Simulation summary

Y2Ni2Ir5 (R-3m) by DFT (r2SCAN) → bulk modulus 221 GPa
Y2PtAu (P21/m) by DFT (r2SCAN) → bulk modulus 100 GPa
YPd₂Sn (P6₃/mmc) by DFT (r2SCAN) → bulk modulus 115 GPa
Mg₃PtAl₃Si₂ (P6̄2m) by DFT (r2SCAN) → bulk modulus 94 GPa